{"formula": "clean (110) facet of RuO2", "case": "ordered monolayer of the thiol C18H38S (R-SH → RS* + H*, R = octadecyl, H* on a surface anion), 2-molecule cell, 3.4 molecules/nm²", "xc": "rev-vdW-DF2", "remark": "this kind of calculation missed its lab check; r2SCAN+rVV10's magnetism here may be an artefact; such tilts were far too large; without spin, though the layer may be magnetic", "average cant angle of the tails, measured from the surface normal [deg]": 53}